Calculated properties

Within PBEsol, hafnium niobium titanium oxide (HfNbTi$_2$O$_8$) (C2/m) (remark: doubtful) is found to have a density of states within about 0.4 eV of the Fermi level of 0.339 states/eV per atom and a spin polarisation near the Fermi level of 30.18 %. Within PBEsol, copper thiochromite (CuCr$_2$S$_4$) (Fd$\bar{3}$m) (at 1.5 gigapascals) is found to have a magnetic moment of 0.72 μB per atom. Measurements on CuCr2S4 (spinel, Fd-3m) at ambient pressure find a saturation moment per atom of 0.654 μB (4 K). Within PBEsol, rubidium niobate (RbNbO$_3$) (P4mm) (at the lattice parameters of KNbO$_3$) is found to have a calculated smallest direct gap of 2.285 eV. Within PBEsol, the zirconium tantalum germanide ZrTaGe2 (Pmm2) is found to have a lattice constant a of 3.055 Å, a lattice constant b of 4.318 Å, a lattice constant c of 5.358 Å, a density of 9.807 g/cm³, a mean distance to the nearest neighbour of 2.775 Å and a shortest distance from Zr to its first shell of neighbours of 2.823 Å. Within TASK, Sc2GaN3 (P-3m1) (-0.8% uniaxial strain along [11-20]) is found to have a calculated band gap of 1.56 eV. Within PBEsol, ordered Zr$_{0.25}$Ti$_{0.75}$N (R$\bar{3}$m) (-0.8% biaxial strain parallel to (0001)) is found to have a density of states within about 0.2 eV of the Fermi level of 0.384 states/eV per atom, an energy relative to the unstrained cell of 2.189 meV/atom and a mean in-plane stress, positive in tension of -4.212 GPa. titanium molybdenum tungsten telluride (TiMo$_2$WTe$_8$) (Pmm2) was studied in rev-vdW-DF2, where its volume equals 25.6 Å³ per atom. Within HSE06@PBE, SiP2O7 (P63/m) (started as P63) is found to have a calculated band gap of 8.13 eV. ordered Hf$_{0.25}$Zr$_{0.75}$O$_2$ (P$\bar{4}$m2) (-1.5% biaxial strain parallel to (001)) was studied in PBEsol, where its calculated smallest direct gap equals 4.227 eV. Within r2SCAN+D3(BJ), ZrSe2 (P42/nmc) is found to have a volume of 23.7 Å³ per atom. Mn$_6$PbGeC$_2$ (P4/mmm) was studied in r2SCAN (remark: doubtful: it includes the strain energy of another functional's geometry), where its formation energy equals 0.08 eV per atom. ordered Sr$_{0.5}$Ca$_{0.5}$ZrO$_3$ (P4/mmm) was studied in rigid-ion Morse (force field), where its lowest optical phonon at the zone centre (negative if imaginary) equals -176.2 cm⁻¹. fluorite-type ScH2 (Fm-3m) was studied in LDA, where its lowest optical phonon at the zone centre (negative if imaginary) equals 1059 cm⁻¹. Within PET-OMat-S (machine-learned potential), calcium magnesium nitride (CaMg$_2$N$_2$) (P$\bar{3}$m1) is found to have a volume of 13.4 Å³ per atom. AgCu2Sn (F-43m) was studied in PBEsol, where its density of states within about 0.2 eV of the Fermi level equals 0.216 states/eV per atom and its mean Fermi velocity equals 12.23 10⁵ m/s. intermetallic LaBi$_3$ (Pm$\bar{3}$m) was studied in AM05, where its density of states within about 0.2 eV of the Fermi level equals 0.563 states/eV per atom. CsMgF3 (Pm-3m) was studied in PBEsol, where its mean electronic relative permittivity equals 2.511, its long-wavelength refractive index (mean over directions) equals 1.585 and its birefringence (extraordinary less ordinary index) equals 0.000. magnesium mercury zinc selenide (Mg$_3$Hg$_2$ZnSe$_6$) (P3m1) was studied in PBE, where its elastic constant C13 equals 30.91 GPa, its elastic constant C33 equals 76.92 GPa and its elastic constant C44 equals 13.42 GPa. Within PBEsol, NbW$_2$Ge$_3$Si$_3$ (I4mm) (+1% biaxial strain parallel to (100)) (remark: doubtful) is found to have an energy relative to the unstrained cell of 2.766 meV/atom. MgMnF4 (Cmmm) was studied in LDA (VWN), where its largest spin moment on one atom equals 4.408 μB. Within PBEsol, K$_2$ScBO$_4$ (F$\bar{4}$3m) is found to have a volume of 15.0 Å³ per atom. intermetallic ScNb$_3$ (P2/m) (under uniaxial strain of -3% in the [100] direction) was studied in PBEsol, where its calculated band gap equals 0.00 eV. cubic perovskite barium zirconate (+0.8% biaxial strain parallel to (110)) was studied in PET-OMAD-S (machine-learned potential), where its energy relative to the unstrained cell equals 1.740 meV/atom and its mean in-plane stress, positive in tension equals 2.341 GPa. intermetallic PdAuSn$_8$ (C222) (-1.5% biaxial strain parallel to (100)) was studied in PBE, where its volume equals 25.3 Å³ per atom.